Computed values

| crystal | case | method | remark | result |
|---|---|---|---|---|
| gaseous Ta(NMe2)2 | name: bis(dimethylamido)tantalum | B2GP-PLYP-D3(BJ)//ωB97X-D3(BJ) | not checked against measurements | vertical ionization energy 5.78 eV |
| (0001) surface of β-Si₃N₄ with NH₂ and NH coverages of 6.0 and 6.0 nm⁻² | Si atom (bonded to 2 F, and to N of the surface) of intact adsorbed SiF2, surface coverage 0.67 nm⁻² | PBEsol ΔSCF on r²SCAN+rVV10 geometries | its lab check passed, but had no case like this; at best metastable, as a reacted form is lower | core-level Si 2p3/2 binding energy (from the vacuum level of the adsorbate-free surface, calibrated to one measured line) 105.35 eV; core-level Si 2p3/2 binding-energy shift (relative to the substrate's own line) 0.80 eV |
| isolated neutral Br–Tl diatomic system | ΔE = E_pair − ΣE_atom, lowest electronic state identified | scalar-relativistic LDA | not checked against measurements; lacks spin-orbit coupling, which matters here | interaction energy (1.1 Å apart) 152.4 eV; interaction energy (1.2 Å apart) 97.78 eV; interaction energy (1.3 Å apart) 63.18 eV; interaction energy (1.4 Å apart) 40.66 eV; interaction energy (1.5 Å apart) 25.70 eV; interaction energy (1.6 Å apart) 15.62 eV |
| Cu in place of one Mo atom 2.4 Å below the Si-terminated hexagonal MoSi2(10-11) surface | - | rev-vdW-DF2 | - | height of Cu above the clean surface's top atoms -2.48 Å; displacement of Cu from the lattice site 0.22 Å; distance from Cu to the nearest Si 2.51 Å; distance from Cu to the nearest Mo 2.98 Å; Bader charge of Cu -0.08 e; largest displacement of a host atom 0.37 Å |